DFT results

Within r2SCAN+rVV10, Na₃GdI₂Br₄ [No. 5] is found to have a Curie Weiss temperature of -0.19 K.